| formula | space group | system | theory | remark | result |
|---|---|---|---|---|---|
| pyrite-type PtN2 | - | tungsten atom occupying a platinum lattice site (WPt), substitution level 1/8 | HSE06 | doubtful: it includes the strain energy of another functional's geometry | substitution energy 1.38 eV |
| Sc2Te | P4/nmm, tetragonal | - | LDA | - | density of states within about 0.4 eV of the Fermi level 1.044 states/eV per atom |
| VPtB | Cmcm, orthorhombic | - | PBEsol | - | volume 11.0 Å³ per atom |
| Pt9AlSn2 | P4/mmm | Co substituting for Pt (site 3 of 4), 1 in 36 | r2SCAN | - | substitution energy 0.53 eV |